Calculations on wurtzite GaN with charge-compensating vacancies on 4.17% of cation sites and 4.17% of N sites (unstrained single-domain Ga46N46 supercell) with LDA (remark: not checked against measurements) yield a piezoelectric constant e33 of 0.56 C/m², a piezoelectric constant e31 of -0.76 C/m², a piezoelectric constant e15 of -0.31 C/m² and a piezoelectric constant e31,f of a clamped film of -0.91 C/m².